DFT results

Within r2SCAN+rVV10, a top Sr atom (originally bonded to 7 F) carrying 1 HCOO (the surface has 1 F fewer) on SrF₂ (111) (1.29 nm² surface cell) is found to have a net Bader charge on the Sr atom of 1.71 e, a net Bader charge of all ligands of -0.86 e, a distance the Sr atom is displaced outwards of 0.06 angstrom, a shortest bond distance from the Sr atom to the surface of 2.46 angstrom and a remaining surface coordination of the Sr atom, ligands excluded of 6.
Sr on Nb's site in B-Nb2O5 (C2/c) was studied in DFT-r2SCAN, where its Q_Bader(Sr), q = +3 equals 1.69 e, its Q_Bader(Sr), q = +1 equals 1.67 e, its Q_Bader(Sr), q = 0 equals 1.66 e, its Q_Bader(Sr), q = -1 equals 1.65 e and its Q_Bader(Sr), q = -3 equals 1.62 e.
Strontium substituting for lanthanum in rhombohedral perovskite LaAlO₃ was studied in DFT-r2SCAN, where its Q_Bader(Sr), q = -1 equals 1.60 e.